Computed values

| compound | space group | case | theory | remark | result |
|---|---|---|---|---|---|
| B19 PdTi | No. 51 | gold on the palladium site, on 1 of 16 sublattice sites | DFT (r2SCAN) | - | a 4.588 Å; b lattice parameter 2.770 Å; c lattice constant 4.879 Å; mean distance between the dopant and its 12 nearest neighbours 2.822 Å; change in average atomic volume 0.410 % |
| Y-Sc-Ag compound Y2ScAg | No. 123 | (110) facet, 4.9 Å thick | HISS | - | calculated band-gap energy 0.0 eV |
| Nb-Mo-Al compound NbMo2Al8 | - | (100) thin film, film thickness ~14 Å, plane indexed on the ordered lattice, Cu replacing the outermost Al atoms | DFT-PBEsol | - | electron work function 4.5 eV |
| FeCoNi3 | Cmcm | - | MEAM (force field) | - | lowest optical phonon frequency at Γ (imaginary shown as negative) 118.2 cm^-1 |
| HfS3Se3Zr2 | - | neutral sulfur vacancy (next to 1 Hf and 2 Zr) in a sheet, 27-atom supercell | mTASK | - | calculated widest DOS gap near the Fermi level EF 1.881 eV; calculated energy separation between the highest filled and lowest empty states 0.034 eV |
| lanthanum cobalt carbide LaCoC2 | No. 9 | nickel on the cobalt site, on 1 of 8 sublattice sites | hybrid DFT (HSE06) | - | calculated widest DOS gap near the Fermi level EF 0.347 eV; calculated energy separation between the highest filled and lowest empty states 0.000 eV |
| yttrium rhodium silicide Y2Rh3Si | No. 166 | neutral silicon vacancy, 24-atom supercell | HISS | - | density of states within about 0.4 eV of the Fermi energy 0.353 states/eV per atom |
| Y2GeCl2 | R-3m | sheet, 1 layer | SevenNet-0+D3(BJ) (machine-learned potential) | - | formation enthalpy -1.8 eV/atom |
| Ti-V-W compound Ti2V2W3 | No. 166 | (10-11) facet, 7.5 Å thick | hybrid DFT (HSE06) | - | net magnetic moment μ 0.7 μB/atom |
| calcium manganese gallium germanide Ca3MnGa3Ge2 | No. 189 | - | DFT-PBEsol | - | second-order elastic constant C13 39.55 GPa; second-order elastic constant C33 119.5 GPa; second-order elastic constant C44 58.83 GPa; maximum local spin moment 3.258 μ_B; Poisson's ratio from the Hill-averaged bulk and shear moduli 0.203; polycrystalline longitudinal elastic wave velocity vl 4.992 km s⁻¹ |
| La4OSSe4 | No. 38 | - | DFT (LDA) | doubtful: the cell and its end members may not have kept one structure | ΔH_mix relative to La2SSe2 (Cmcm) and La2OSe2 (Cmcm) -24.26 meV per atom |
| La-Sc-Al compound LaScAl2 | No. 225 | neutral antisite lanthanum on the aluminum sublattice, 64-atom supercell | DFT-PBEsol | - | density of states within about 0.4 eV of the Fermi energy 0.560 states/eV per atom |
| Pb2CdSnTe4 | P4mm | (110) surface, 12.6 Å film | hybrid DFT (HSE06) | - | VBM depth below vacuum 4.5 eV |
| cobalt aluminum silicide Co2AlSi | No. 225 | neutral antisite silicon on the cobalt sublattice, 32-atom supercell | PBEsol+DMFT | - | largest long-lived d-shell local moment in the paramagnetic state 0.285 μ_B; max. d-shell μ_inst 1.321 μ_B |
| AgBa4Li3Pd4Zn4 | No. 160 | - | r2SCAN+D3(BJ)-ATM | - | density of states within about 0.4 eV of the Fermi energy 0.492 states/eV per atom; ΔH_mix relative to BaPdAgZn (R3m) and BaPdLiZn (R3m) -4.377 meV per atom |
| PdNb2Te6 | C2/m | - | r2SCAN+rVV10 | - | density of states within about 0.4 eV of the Fermi energy 0.312 states/eV per atom |
| tantalum tungsten molybdenum sulfide Ta2W2MoS10 | - | neutral antisite tantalum on the tungsten sublattice (site 1 of 2) in a sheet, 30-atom supercell, elemental reference states | PET-OMat-S (machine-learned potential) | - | ΔEf -0.6 eV |
| MnFe3PtPd | Pmm2 | (110) surface, 6.4 Å film | DFT-PBEsol | - | surface energy σ 2.5 J/m^2 |
| barium palladium germanide BaPd2Ge | No. 166 | - | DFT-PBEsol | - | density of states within about 0.2 eV of the Fermi energy 0.599 states/eV per atom; average vF 5.550 10⁵ m/s; Hill-averaged shear modulus GH 22.58 GPa; E_VRH 60.96 GPa; second-order elastic constant C11 125.3 GPa; second-order elastic constant C12 64.18 GPa |
| Sn2Mo2S5Se3 | Cm | - | r2SCAN+D3(BJ)-ATM | - | CBM effective mass 1.47 m0 |
| Ag2KPSe4(100) | No. 121 | 10.3 Å thick | MS0 | - | conduction band minimum below the vacuum level 3.4 eV |
| NaSrRu2O6 | Pmc21 | neutral Sr-on-Na antisite, 40-atom cell, from the pure elements | DFT-PBEsol | doubtful | ΔEf -3.1 eV |
| tetragonal C2Y | No. 139 | boron on the carbon site, on 1 of 16 sublattice sites | DFT (r2SCAN) | - | a 3.685 Å; c lattice constant 6.220 Å; d_avg (doped site to nearest atom) 1.397 Å; change in average atomic volume 1.100 % |
| titanium selenide Ti3Se2 | No. 139 | phosphorus on the selenium site, on 1 of 10 sublattice sites | HISS | - | density of states within about 0.4 eV of the Fermi energy 0.400 states/eV per atom |